Computed values

monoclinic HfO2 in P21/c, interstitial Rh, net spin 1 μB at charge +2 and 0 μB at charge +1 by HSE06 (remark: the host also self-traps holes; such energies were too low in their lab check) -> vertical transition energy for radiative hole capture, initial charge state +1 1.30 eV, vertical photoionization energy for hole emission from charge state +2 3.19 eV